First-principles data

compound, system, functional, remark, result
Si(110):H (1 H per top Si), "etch step (*Si)(*SiH)2Si• + C2F6(g) → (*Si)(*SiH)2SiF + CF3(CF2)(g) (the dangling bond taking F from C2F6), cell area 1.25 nm²", RPBE//r2SCAN+rVV10, not checked against measurements, E_ads = E(surface + reactant) − E(surface) − E(reactant) 0.05 eV; reaction energy from separated reactants to separated products -0.47 eV; relative energy of the adsorbed product state (separated reactants = 0) -0.36 eV; desorption energy E_des of the volatile product -0.11 eV
Si₀.₅Ge₀.₅(100)(2×1) with one Cl per dimer atom, "etch step (*Ge)2SiCl2 + Cl(g) → (*Ge)SiCl3 + *Ge• (Cl• breaking the Si-Ge back bond, from the Si side; once the site has reacted with 1 Cl2), four-coordinate silicon site, initial bond distances 2.03 and 2.09 Å to chlorine, 2.37 and 2.43 Å to germanium, 1.22 nm² cell", HSE06-D3(BJ)//r2SCAN+rVV10 with a ωB97M-V cluster correction, not checked against measurements; includes the strain of a crowded layer; one random arrangement of the alloy; without the halogen atom's spin-orbit coupling, E_ads of the reactant prior to reaction (more negative = stronger binding) -0.11 eV
bare amorphous Al2O3, "etch step CHF3(g) → CF2 (near the surface, with no covalent bond to it) + F (on 1 Al) + H (on 1 O) (CHF3 breaking its C-F bond), 1.11 nm² cell", RPBE//r2SCAN+rVV10, not checked against measurements; one patch of a glass that a learned potential made, E_ads = E(surface + reactant) − E(surface) − E(reactant) -0.11 eV; reaction energy from separated reactants to product 0.00 eV
hydroxylated α-quartz SiO₂(0001) (9.7 geminal silanols/nm²), "etch step (*O)SiF3 + PF3(g) → *OPF2 + SiF4(g) (PF3 breaking the last Si-O back bond; once the site has reacted with 1 HF), cell area 1.44 nm²", rev-vdW-DF2//r2SCAN+rVV10, not checked against measurements, E_ads = E(surface + reactant) − E(surface) − E(reactant) -0.16 eV; reaction energy from separated reactants to separated products 0.34 eV; net energy change from separated reactants to separated products at the best site located 0.06 eV; relative energy of the adsorbed product state (separated reactants = 0) 0.10 eV
"H-Ge(100) surface (2×1, 1 H on each dimer atom)", "etch step (*Ge)2(*GeH)GeH + H2O(g) → (*Ge)2GeH(OH) + *GeH2 (H2O breaking the Ge-Ge dimer bond), cell area 1.28 nm²", HSE06-D3(BJ)//r2SCAN+rVV10, not checked against measurements, E_ads = E(surface + reactant) − E(surface) − E(reactant) -0.24 eV
pristine (112̄0) facet of GaN, "reaction Zn(C2H5)2(g) → ZnC2H5* + C2H5* (dissociative adsorption; ZnC2H5 goes to the N atom and C2H5 to the Ga atom) at two bonded surface atoms (bare Ga and bare N), cell area 1.14 nm²", rev-vdW-DF2//r2SCAN+rVV10, not checked against measurements, E(pre-reaction complex) − E(surface) − E(gas-phase reactant) -1.11 eV; reaction energy relative to the separated reactants -1.89 eV
fluorinated bixbyite In₂O₃(111) with 3.4 F/nm², "ligand transfer F* + Al(CH3)3 → CH3* + AlF(CH3)2, which hands CH3 to a top In atom (originally bonded to 3 O and 3 F), 1.78 nm² supercell", HSE06-D3(BJ)//r2SCAN+rVV10, not checked against measurements; the reagent may bind far more strongly at the surface's O, E_ads of the reactant prior to reaction (more negative = stronger binding) -1.81 eV
clean InAs(001)(2×4)-β2, "reaction AsH3(g) → AsH2* + H* (dissociative adsorption; AsH2 goes to the In atom and H to the As atom) at a threefold atom at the trench's edge and the dimer atom that it bears (bare In and bare As), 2.96 nm² supercell", rev-vdW-DF2//r2SCAN+rVV10, not checked against measurements, "adsorption energy before reaction, E(adsorbed) − E(separated) -0.44 eV; reaction energy relative to the separated reactants -0.66 eV"